Sn2SSe3 (P3m1) / mBJ / theoretical band gap 1.07 eV
BC$_2$N (Pmm2), +1.5% uniaxial deformation along [010] / r²SCAN / theoretical band gap 1.90 eV; vs experiment: unstrained BC2N (phase not stated): band gap = 2.0 eV
BaPbHf$_2$O$_6$ (Pmm2) / LAK / theoretical band gap 4.12 eV
Al$_3$InN$_4$ (Cmmm) / r2SCANh / theoretical band gap 4.79 eV
SnWO$_5$ (Pmc2$_1$) / HSE06 / theoretical band gap 2.82 eV
LaBiAl2O6 (R32) / r²SCAN / theoretical band gap 3.11 eV
Ga$_2$GeSiO$_7$ (Cm) / PBE / theoretical band gap 3.13 eV
SnGeSi4O12 (C2) / HSE06@PBE / theoretical band gap 5.59 eV
Hf4BNS2 (P-3m1, trigonal), on the lattice of Ti4BNS2 / PBEsol / theoretical band gap 0.00 eV
scheelite-type SrMoO$_4$, sheared by +1.5% between the [001] and [110] axes / HSEsol / theoretical band gap 5.14 eV
Sn$_2$S$_3$Se (P2/m) / PBEsol+D3 / theoretical band gap 0.85 eV
HfZrO4 (P21/c) / WC / theoretical band gap 3.58 eV
TiSi2O6 (C2/c) / HSE06 / theoretical band gap 5.09 eV
ScCu2InO4 (P-3m1) / r2SCAN0 / theoretical band gap 3.10 eV
MgSnSb2 (R3m), on the lattice of MgSnBi2 / HSE06 / theoretical band gap 0.00 eV
LiGeNO (Pca2$_1$) / HSE06@PBE / theoretical band gap 5.02 eV
GeHf2O6 (C222), +2% biaxial strain in the (100) plane, other dimensions held / PBE / theoretical band gap 4.12 eV
RbNaGeF6 (P3m1) / PBE / theoretical band gap 5.71 eV
MgBiSbSe$_4$ (C2/m), +1% uniaxial deformation along [100] / PBE / theoretical band gap 1.04 eV
K$_3$S$_2$O (P3), (0001)-plane biaxial strain: -1.6% / PBE / theoretical band gap 1.39 eV
InSc$_5$N$_6$ (P$\bar{6}$m2) / B3LYP / theoretical band gap 2.63 eV
MgCo$_2$O$_3$ (Cmc2$_1$) / r²SCAN / theoretical band gap 0.30 eV
GeSi$_7$ (Pmm2), P = 2 GPa / HSE06@PBE / theoretical band gap 1.03 eV
HfWO$_5$ (Pmn2$_1$) / HSE06@PBE / theoretical band gap 2.43 eV
La2NiS4 (I4/mmm), -3% uniaxial strain along [001] / HSE06 / theoretical band gap 0.00 eV
Ga2AlSbAs2 (P3m1) / HSEsol / theoretical band gap 0.43 eV
GaSr$_2$VO$_6$ (P4/mmm) / TPSS / theoretical band gap 0.00 eV
CuPt-ordered GaAlAs$_2$ / GW (G₀W₀@PBE) / theoretical band gap 1.72 eV
AlBP$_2$ (P$\bar{4}$m2) / PBE / theoretical band gap 0.72 eV
VSn2S6 (P-3m1), -2% uniaxial strain along [11-20] / LDA / theoretical band gap 0.00 eV
In$_2$Mn$_2$N$_3$Cl$_3$ (P$\bar{6}$m2) / RPBE / theoretical band gap 0.00 eV
CSi2O6 (C2) / LDA / theoretical band gap 6.27 eV